First-principles data

According to r2SCAN+rVV10, P21/c-ZrO2 (coherent with the (111) plane of the polar phase at +3% biaxial strain, in its own most stable orientation) (remark: not checked against measurements) has a pseudocubic lattice parameter, shortest axis of 4.997 Å, an intermediate axis length of the pseudocubic unit cell of 5.160 Å and a largest pseudocubic lattice parameter of 5.363 Å.
According to ωB97X-D3(BJ), gaseous Nb(OH)2⁺ (triplet, cation of: dihydroxoniobium) has a centre-to-ligand Nb–O distance of 1.850 Å and a ∠O–Nb–O of 179 deg.